Simulation summary

In3GaP3As in R3m, +1% biaxial strain in the (0001) plane; PBEsol; cell parameter a: 4.156 Å; unit-cell parameter c: 40.24 Å; ρ: 4.816 g cm⁻³; average nearest-neighbor distance ⟨dNN⟩: 2.497 Å; shortest P–neighbor distance in the first coordination shell: 2.357 Å; d_max from P to its first coordination shell: 2.549 Å
orthorhombic IrPtSi2 in Pmn2_1, +4.5% shear strain between [010] and [100]; PBEsol; density of states N(E) averaged over approximately EF ± 0.2 eV: 0.131 states/eV per atom; elastic strain energy: 7.933 meV atom⁻¹; shear stress: 3.863 GPa
tetragonal Ba3SnTi2O9 in P4/mmm, -1% biaxial strain in the (100) plane; PBE0+D3(BJ)-ATM; calculated smallest direct gap: 4.110 eV
rhombohedral La2FeAlO6 in R-3; PBEsol; cell parameter a: 5.363 Å; unit-cell parameter c: 13.00 Å; ρ: 7.027 g cm⁻³; average nearest-neighbor distance ⟨dNN⟩: 2.007 Å; shortest Al–neighbor distance in the first coordination shell: 1.888 Å; d_max from Al to its first coordination shell: 1.888 Å